First-principles data

| compound | space group | case | method | DOS within ~0.2 eV of E$_F$ [states/eV per atom] |
|---|---|---|---|---|
| TiSi (titanium monosilicide) | No. 65 | (010) face, 4.1 Å film | DFT-PBEsol | 0.589 |